[r²SCAN] Hg1 Mg2 S3 (Fdd2, No. 43): Hg 5d orbital occupancy per atom = 10, mercury 5d band centre (filled states only, valence band top at zero) = -5.75 eV, S 3p orbital occupancy per atom = 5.3, sulfur 3p band centre (filled states only, valence band top at zero) = -1.76 eV
[r²SCAN] Cr3 La2 Si4 (P2_1/c, No. 14): La 5d orbital occupancy per atom = 2.2, barycentre of the filled part of the La 5d band referenced to the Fermi energy = -2.31 eV, La 4f orbital occupancy per atom = 0.2, barycentre of the filled part of the La 4f band referenced to the Fermi energy = -1.51 eV, Cr 3d orbital occupancy per atom = 5.0, barycentre of the filled part of the Cr 3d band referenced to the Fermi energy = -2.11 eV